GGA-PBEsol gives the band of the twist of SiH2 bonded to two Si (2 modes per cell) at the reacting site before the step H* + H* → H2(g) (with one atom from each of two neighbouring top atoms that aren't dimerised (SiH-H and SiH-H); each site atom also has an outer H) on H-covered Si(001)-2×1 (2.4 nm² cell) an intensity-weighted ⟨ν̃_harm⟩ of 577 cm-1.
GGA-PBEsol gives the band of the bend of OH bonded to two Hf (the 4th highest in wavenumber of 4 such; one mode per cell) at the reacting site after the step O-H* + WF6 → O-WF5* + HF on hydroxyl-terminated monoclinic HfO2(-111) with 2.3 terminal and 2.3 bridged OH per nm² (in-plane cell area of 1.3 nm²) (remark: such values missed their lab check in r2SCAN+rVV10; the product may have lower forms) a harmonic frequency of 664 cm-1.
rev-vdW-DF2 gives the band of the bend of NH bonded to Hf and N (mixed with the twist of NH2 bonded to Hf and N; the higher in wavenumber of 2 such; one mode per cell) at the reacting site after the step O-HfCl3* + N2H4 → O-HfCl2(NHNH2)* + HCl (earlier: HfCl4 binds at O-H and loses Cl as HCl) on (101) surface of α-cristobalite SiO2 with 4.9 Q³ silanols/nm² (in-plane cell area of 1.6 nm²) (remark: such values missed their lab check in r2SCAN+rVV10; the product may have lower forms) a harmonic frequency of 1307 cm-1.
rev-vdW-DF2 gives the band of the N-H stretch of weakly hydrogen-bonded NH bonded to two Si (one mode per cell) at the reacting site after the step N-MoF5* + N2H4 → N-MoF4(NHNH2)* + HF (earlier: MoF6 binds at N-H and loses F as HF; one surface proton had also moved) on β-Si3N4(0001) with 6.0 NH2 and 6.0 NH per nm² (1.5 nm² cell) (remark: such values missed their lab check in r2SCAN+rVV10; the product may have lower forms) a harmonic frequency of 3358 cm-1.
r²SCAN+rVV10 gives a loss peak (mostly the O-H stretch of weakly hydrogen-bonded OH bonded to two Al) in the infrared difference spectrum (after less before, reacting groups only, field normal to the surface, 20 cm-1 line width) of the step O-H* + O-HfCl3* → (O)2HfCl2* + HCl (earlier: HfCl4 binds at O-H and loses Cl as HCl) on (0001)-oriented α-Al2O3 with a hydroxylated surface (15.3 bridging OH sites/nm²) (in-plane cell area of 1.4 nm²) (remark: such values missed their lab check in r2SCAN+rVV10; the product may have lower forms) a harmonic frequency of 3734 cm-1.